Computed values

Task: estimate the PET-MAD-S 1.6 (machine-learned potential) result for rhombohedral Ge4TeSe3 (R3m).
Answer: E_form -0.12 eV atom⁻¹

Task: estimate the PBEsol result for rhombohedral Ge3C (R3m) (remark: doubtful: it includes the strain energy of another functional's geometry).
Answer: E_form 0.57 eV atom⁻¹

Q: What does PET-OMAD-S (machine-learned potential) give for monoclinic SnGe2Te3 (Cm)?
A: The E_form is -0.16 eV atom⁻¹.

Q: What does optB88-vdW give for a sheet of monoclinic Sn2ZrHfS8 (Pm) (1 layer) (remark: doubtful: it includes the strain energy of another functional's geometry)?
A: The E_form is -1.04 eV atom⁻¹.

Q: What does LDA give for monoclinic Si3Ge2C7 (Cm) (remark: doubtful: it includes the strain energy of another functional's geometry)?
A: The E_form is 0.60 eV atom⁻¹.

Q: What does SevenNet-0 (machine-learned potential) give for a sheet of PdNbTaS6?
A: The E_form is -0.82 eV atom⁻¹.

Task: estimate the PET-OMat-S (machine-learned potential) result for Zr3CN2 (Immm).
Answer: E_form -1.56 eV atom⁻¹

Q: What does PET-MAD-S 1.6 (machine-learned potential) give for tetragonal PtCs2ClF5 (I4mm)?
A: The E_form is -2.26 eV atom⁻¹.